Formula & Symmetry & Case & Theory & Remark & Result \\
\hline
Pd$_2$NiF$_8$ & #12 & (100) surface, 4.5 Å thick & DFT-HSE06 & not the ground state; doubtful: it includes the strain energy of another functional's geometry & E$_{surf}$ 0.76 J/m2 \\
ordered Ba$_{0.5}$Ca$_{1.5}$WO$_3$F$_4$ & #1 & - & PET-OMAD-S (machine-learned potential) & - & mean atomic volume 14.3 Å³/atom \\
CeCuOTe & #129 & (100) surface, 8.1 Å thick & DFT-PBEsol & - & spin polarization near E$_F$ 94.43 %; largest single-site spin moment (m$_{max}$) 0.796 Bohr magnetons \\
Hf$_3$Si$_2$ & #127 & (100) surface, 14.0 Å thick & DFT-r2SCAN & - & E$_{surf}$ 2.48 J/m2 \\
Ti$_2$FeIr & #123 & neutral Fe-site vacancy, periodic cell with 32 atoms & DFT-r2SCAN & - & mean density of states in a window of roughly ±0.4 eV centred on E$_F$ 0.581 states/eV per atom; spin polarization near E$_F$ 22.93 %; total spin moment per cell 3.143 Bohr magnetons; largest single-site spin moment (m$_{max}$) 1.814 Bohr magnetons \\
TaMoReSe$_6$ & #8 & 2D form, 3L & r2SCAN+rVV10 & - & energy of cleavage 0.39 J/m2 \\
La4PdPt3Si4 & C2 & - & BEEF-vdW & doubtful: it includes the strain energy of another functional's geometry & excess enthalpy over a mechanical mixture of I41md LaPdSi and I41md LaPtSi -1.630 meV/atom \\
TiNi$_5$Si & #123 & Co dopant on a Ni site (12-fold site), substituted fraction x = 1/20 & DFT-r2SCAN & - & unit-cell parameter a 3.606 Å; c lattice constant 6.286 Å; mean distance between the dopant and its 12 nearest neighbours 2.529 Å; atomic volume change ΔΩ/Ω$_0$ -0.242 % \\
YAsTe & #129 & neutral Te-site vacancy, 48-atom simulation cell, with respect to the elemental phases & vdW-DF3-opt2 & doubtful: it includes the strain energy of another functional's geometry & formation energy E$_f$ 1.84 eV \\
ZrPdIn$_2$ & #63 & (001) surface, 13.9 Å thick & DFT-HSE06 & doubtful: it includes the strain energy of another functional's geometry & E$_{surf}$ 1.51 J/m2 \\
Na$_2$LiRhH$_6$ & #225 & - & GW (G₀W₀@r2SCAN) & - & calculated E$_g$ 4.86 eV \\
A15 Nb3Sn & Pm-3n & Y substituting for Nb, 1 in 24 & BLYP & doubtful: it includes the strain energy of another functional's geometry & substitution energy 0.40 eV \\
Cd$_6$Se$_5$Te & #25 & neutral Cd-site vacancy (site 4 of 4), periodic cell with 24 atoms & TM & doubtful: the moment doesn't fit the electron count, so bands are partly filled on this k-mesh & total spin moment per cell 0.707 Bohr magnetons; largest single-site spin moment (m$_{max}$) 0.131 Bohr magnetons \\
MnCu4S5 & I-4 & - & MACE-MPA-0 (machine-learned potential) & - & elastic modulus C$_{44}$ 32.61 GPa; ν$_{VRH}$ 0.367; isotropic aggregate V$_P$ 4.755 km/s; aggregate shear-wave velocity V$_S$ 2.176 km/s; Debye temperature from elastic constants 278.8 K \\
Hf3TiSe8 & R-3m & sheet, 1 layer & rev-vdW-DF2 & - & CBM depth below vacuum 5.41 eV \\
WMo$_2$Si$_6$ & #69 & (001) surface, 13.6 Å thick & DFT-r2SCAN & - & mean density of states in a window of roughly ±0.2 eV centred on E$_F$ 0.302 states/eV per atom \\